DFT results

With r2SCAN+rVV10, we obtain for a wurtzite Al0.86B0.14N(0001) film sandwiched between Si-terminated CoSi2(111) electrodes under short-circuit conditions (8 cation planes thick, ordered alloy with zigzag chains of the rarer cation, fluorite-type CoSi2 strained to fit the film, abrupt single-domain model) (remark: this method missed its lab check; the electrode is strained by up to 7.1%; an electrode reconstructed; includes any change in the interface's bonding) an n-type Schottky barrier for P away from the electrode relative to P toward it of -0.28 eV and an effective screening length λ_eff of -0.009 angstrom. Calculations on a shorted capacitor of wurtzite Al0.86B0.14N (0001) between Ti(0001) electrodes (8 cation planes thick, ordered alloy with zigzag chains of the rarer cation, hcp Ti strained to fit the film, single domain) with RPBE on r2SCAN+rVV10 geometries (remark: the same calculation in r2SCAN+rVV10 missed its lab check; an electrode reconstructed; an interface reacted; includes any change in the interface's bonding) yield an n-type Schottky barrier for P away from the electrode relative to P toward it of -0.01 eV. With r2SCAN+rVV10, we obtain for a shorted capacitor of wurtzite Al0.75Y0.25N (0001) between Hf(0001) electrodes (8 cation planes thick, ordered alloy with zigzag chains of the rarer cation, hcp Hf strained to fit the film, single domain) (remark: this method missed its lab check; the electrode is strained by up to 5.0%; an interface reacted; includes any change in the interface's bonding) an n-type Schottky barrier for P away from the electrode relative to P toward it of -0.55 eV and an effective screening length λ_eff of -0.020 angstrom. Calculations on a shorted capacitor of wurtzite Ga0.67Sc0.33N (0001) between Mo(110) electrodes (8 cation planes thick, ordered alloy with zigzag chains of the rarer cation, bcc Mo strained to fit the film, single domain) with LDA on r2SCAN+rVV10 geometries (remark: the same calculation in r2SCAN+rVV10 missed its lab check; the electrode is strained by up to 5.2%; an interface reacted; includes any change in the interface's bonding) yield an n-type Schottky barrier for P away from the electrode relative to P toward it of -0.10 eV.